Mo9O23F8 (space group P1)
functional: r2SCAN+U+rVV10
mass density: 4.04 g cm⁻³
energy above the convex hull of competing phases: 53 meV/atom

triclinic Li₅W₃O₁₁(OH) (space group P1̄, No. 2)
functional: DFT-r2SCAN
mass density: 4.78 g cm⁻³
E_coh: 5.53 eV per atom

monoclinic Mg₃Nb₄O₁₂F₂ (space group C2/c, No. 15)
functional: DFT-r2SCAN
mass density: 4.67 g cm⁻³
energy above the convex hull of competing phases: 8 meV/atom
E_coh: 6.28 eV per atom

(101) tetragonal WO₃ surface (space group I4̄2d, No. 122)
functional: DFT-r2SCAN
γ_surf: 0.65 J m-2

Ba3MgAu5 (space group P63/mcm)
functional: DFT-r2SCAN
V/N: 28.5 Å^3/atom

tetragonal AcRu₂Ge₂ (space group I4/mmm, No. 139)
functional: DFT-PBEsol
mass density: 9.95 g cm⁻³
density of states at the Fermi level: 0.37 per eV per atom

monoclinic Hf₃TaC₄ (space group C2/m, No. 12)
functional: DFT-r2SCAN
compression modulus: 270 GPa

rhombohedral Lu₇ScHf₆N₁₄ (space group R3̄, No. 148)
functional: phonons alone in PBEsol, at 300 K
electron MFP at 300 K: 11.6 nm